DFT results

formula	space group	functional	remark	bulk modulus B0 [GPa]
ZrTi3Fe2As3	Amm2	PBEsol	-	166
LaIrGe	P2_13	PET-MAD-S 1.6 (machine-learned potential)	-	93
Ga2GeBi	I-42d	SevenNet-l3i5 (machine-learned potential)	-	53
ordered Ba0.5Sr0.25Ca0.25S	Cmmm	PET-OMat-S (machine-learned potential)	-	45
CrIrAl2	Fm-3m	r2SCAN	-	180
ordered Mg0.5Cd0.5Te0.25S0.75	Cm	PBEsol	-	53
Cd3Hg2S4Se	I-4m2	PET-MAD-S 1.6+D3(BJ) (machine-learned potential)	-	58
Rh3Ni2CuAl6	C2/m	MACE-MPA-0 (machine-learned potential)	-	180
HfTl2Ga	Fmmm	PBEsol	-	84
Sr3Ca3HfO8	C2/m	r2SCAN	-	101
Ag6BiSbS4Se4	P1	PET-MAD-S 1.6 (machine-learned potential)	-	26
ordered Mg0.25Zn0.5Hg0.25Se0.25Te0.75	Pm	MACE-MPA-0 (machine-learned potential)	-	41
Sn2PtS3Se3	P3m1	PBEsol+D3(BJ)	doubtful: it relaxed to a cell whose proportions differ from the given one's by over 8%	56
VCo3Ni2	C2/m	SevenNet-0 (machine-learned potential)	doubtful: it relaxed to a cell whose proportions differ from the given one's by over 8%	164
Fe3B2	P4/mbm	PET-OMat-S (machine-learned potential)	-	220
ZrZnGa2	P4/mmm	PBEsol	-	116
PoSe3	Im-3m	HSE06	-	73
Nb4V3MoCr16	P-43m	PET-OMat-S (machine-learned potential)	-	213
BaAgInP2	C2/m	PET-OMat-S (machine-learned potential)	-	41
Mo4Cr9	R-3m	PET-OMat-S (machine-learned potential)	-	225
CdInPSe	R3m	PET-MAD-S 1.6 (machine-learned potential)	-	57
Ca6HfSe2S6	Fm-3m	PET-OMAD-S (machine-learned potential)	-	51
NiInSn	F-43m	HSE06	doubtful: the k-mesh, or the interpolation on it, may be too coarse	96
Mg6STe3Se2	C2/m	PET-OMat-S (machine-learned potential)	-	52